Task: estimate the HSE06 result for Sc8TiC6 (P1) (far pair).
Answer: electronic DOS in a window of about ±0.4 eV centered on the Fermi energy 0.527 states/eV per atom

Task: estimate the LDA result for 2H-TaS$_2$ (P6$_3$/mmc).
Answer: electronic DOS in a window of about ±0.4 eV centered on the Fermi energy 0.655 states/eV per atom